Calculated properties

Nd₂Fe₂O₃Se₂ [I4/mmm, No. 139]; DFT (r2SCAN) (remark: 4f moments left out); net moment: 0.00 μB/atom
CrFeCoAl [P4/nmm, No. 129]; DFT (r2SCAN); energy of formation: -0.13 eV/atom
Sr₂MgP₂ [Cmc2₁, No. 36]; diffusion Monte Carlo on cohesion (with LDA's fixed nodes, against r2SCAN+rVV10); correction by diffusion Monte Carlo to the cohesive energy: -0.29 eV per atom
Mg2MnSnO6 [R3]; r2SCAN+U+rVV10 (remark: the magnetic order is undecided); largest atomic moment: 2.63 μB; magnetisation: 0.00 T; lead of parallel spins over the best other order: 0.0 meV per magnetic atom